Calculated properties

La6BiSb3Te2 (P-1), neutral Te vacancy, 36-atom cell, from the pure elements by r2SCAN+SOC (remark: doubtful: it includes the strain energy of another functional's geometry) → defect formation energy 4.64 eV
orthorhombic PdPt2Ge (Fmmm, No. 69), neutral platinum vacancy (13-fold site), 32 atoms per supercell by DFT-PBEsol → DOS near EF (about ±0.4 eV) 0.373 states/eV per atom
tetragonal BaLi2CsBr5 (P4/mmm, No. 123) by DD-r2SCANH → theoretical max. energy gap near EF 6.951 eV, theoretical occupied-unoccupied gap 6.951 eV
tetragonal AlIr2W(110) surface (P4/mmm, No. 123), d_slab = 6.0 Å by HSE12s+SOC → theoretical band gap Eg 0.00 eV
Al (P4132), (001) surface, 6.9 Å film by DFT-HSE06 (remark: doubtful: it includes the strain energy of another functional's geometry) → surface energy per unit area 0.91 J/m2; vs experiment: Al (Fm-3m): mean surface energy = 0.98 J/m² (solid-vapor surface)
orthorhombic AlPtW5Ti (Pmm2, No. 25) by DFT-r2SCAN → cell volume per atom 15.6 A^3/atom
hexagonal CuZr5Sb3 (P63/mcm, No. 193), substitutional hafnium on the zirconium site (8-fold site), substituted fraction x = 1/20 by DFT-PBEsol → substitution energy 0.38 eV
rhombohedral HfSeH2 (R3m, No. 160), neutral hydrogen vacancy (site 1 of 2), 32 atoms per supercell by DFT-HSE06 → theoretical occupied-unoccupied gap 0.000 eV
AgRu5Y6, (001) slab, roughly 7 Å in thickness, corresponding to a {110} face of the cubic parent by DFT (LDA) → work function Φ 3.48 eV
Mg3Zn2Sn (P4/mmm) by DFT-PBEsol → theoretical band gap Eg 0.00 eV
tetragonal Bi4Ag3YBa2 (P-4m2, No. 115), neutral barium vacancy, 30 atoms per supercell by DFT-PBEsol → DOS near EF (about ±0.4 eV) 0.346 states/eV per atom
Ba3Ga2 (C2/c) by rev-vdW-DF2 → theoretical band gap Eg 0.00 eV
MgSc2Ir (P4/mmm), (110) surface, 4.4 Å film by DFT-r2SCAN → DOS near EF (about ±0.2 eV) 0.924 states/eV per atom
Sr3ScTa2O9 (P-3m1), K substituting for Sr (site 2 of 2), 1 in 6 by DFT-PBEsol → substitution energy 0.78 eV
orthorhombic GaIn4Te4Se(100) surface (Imm2, No. 44), d_slab = 4.3 Å by DFT-r2SCAN → work function Φ 4.90 eV
rhombohedral InHf6N (R-3, No. 148), substitutional phosphorus on the nitrogen site, substituted fraction x = 1/4 by r2SCAN+SOC → DOS near EF (about ±0.4 eV) 0.769 states/eV per atom
triclinic YPSe4 (P-1, No. 2), 2D form, 2 ML by r2SCAN+D3(BJ) → cleaving energy 0.29 J/m2
tetragonal Ga2Ni5Fe(100) surface (I4/mmm, No. 139), d_slab = 7.3 Å by DFT-r2SCAN → net magnetization 0.60 μB/atom
triclinic GaAg3Ca3 (P-1, No. 2) by DFT-HSE06 → DOS near EF (about ±0.4 eV) 0.479 states/eV per atom
ScRu4Sn3 (I4/mmm), (100) surface, 6.7 Å film by DFT-r2SCAN → average nearest-neighbor distance 2.685 angstrom, slab thickness between the outermost nuclei 4.900 angstrom, minimum nearest-neighbour distance 2.612 angstrom
monoclinic Al5Ga3N4P4 (Pm, No. 6), substitutional germanium on the gallium site (next to 3 N and 1 P), substituted fraction x = 1/6 by DFT-r2SCAN → substitution energy 1.38 eV
Ga2AuBa, (11-20) slab, thickness ≈ 9 Å, indices referred to the ordered cell, In substituted for the outermost Ga by SCAN+rVV10 → theoretical band gap Eg 0.00 eV
PtPd3 (P-6m2), Ir substituting for Pt, 1 in 9 by DFT-HSE06 → DOS near EF (about ±0.4 eV) 1.277 states/eV per atom
tetragonal Ir3Sc2Y (P4/mmm, No. 123) by DFT-PBEsol → cell volume per atom 17.2 A^3/atom